HSE06 ΔSCF on r2SCAN+rVV10 geometries predicts that a surface N atom (bonded to H and Si, and to 2 B of the adsorbate; donating an H bond to N; level with the adsorbate-free surface's top heavy atom) beside the adsorbed product of the step N-H* + B2H6 → N-B2H5* + H2 on Si₃N₄(0001) (β phase, NH₂: 6.0 nm⁻², NH: 6.0 nm⁻²) (surface concentration Γ = 0.67 nm⁻²) (remark: its lab check passed, but had no case like this; the product may have lower forms) has a N 1s binding energy (referenced to the vacuum level of the adsorbate-free surface, calibrated to one measured line) of 402.70 eV and a N 1s binding energy shift relative to the substrate peak of 2.27 eV.
r2SCAN ΔSCF on r2SCAN+rVV10 geometries gives an N atom (in Cl2H2NSi; bonded to 2 H and Si; accepting an H bond from O, donating an H bond to O) of the adsorbed product of the step O-SiCl3* + NH3 → O-SiCl2(NH2)* + HCl (earlier: SiCl4 binds at O-H and loses Cl as HCl) on OH-terminated α-cristobalite SiO₂(101) bearing 4.9 single Si–OH groups per square nanometer (surface concentration Γ = 0.61 nm⁻²) (remark: its lab check passed, but had no case like this; the product may have lower forms) a N 1s binding energy (referenced to the vacuum level of the adsorbate-free surface, calibrated to one measured line) of 405.02 eV.